Crystal, Case, Method, Remark, Result
low-density amorphous InGaZnO4 (5.53 g/cm³), "O atom (neighbours In at 2.08 Å (which has 4 O), In at 2.18 Å (5 O), In at 2.28 Å (6 O), In at 2.33 Å (5 O); 2.65 Å from the defect) at an O vacancy (charge +2; the missing O was bonded to 3 In and 1 Ga; nearest metals In at 1.7 Å, Ga at 2.5 Å, In at 2.5 Å, In at 2.6 Å and Zn at 3.0 Å)", HSE06 ΔSCF on r2SCAN geometries, "not checked against measurements; a learned potential made the glass; includes a lasting rearrangement of the glass; without the cell's charged background, about 0.2 eV higher per unit of positive charge", core-level O 1s binding-energy shift (relative to its element's mean in the defect-free film) -0.08 eV
CH3-terminated amorphous SiO2 (4.1 Si-CH3 nm⁻²), "O atom (in C5H8O2; bonded to C, and to Si of the surface) of reacted acetylacetone (enol) (turned into C6H11O2 (with CH3 from the slab, on Si)), adsorbed at a surface density of 0.69 × 10¹⁴ per cm²", HSE06 ΔSCF on r2SCAN+rVV10 geometries, "not checked against measurements; one small patch, and a learned potential made the glass; other products may be lower", core-level O 1s binding-energy shift (relative to O bonded to C in gaseous Hacac) 0.35 eV